Computed values

We ran HISS on a-ZrO₂/a-Al₂O₃ interface with a nearby oxygen vacancy (a-ZrO₂ side of interface 1, d = 5.4 Å) (remark: one site in one model; a lower structure may be missing; the same calculation in HSE06 missed its lab check) and found that its transition level above valence band of amorphous ZrO2 (+2/0) is 4.72 eV.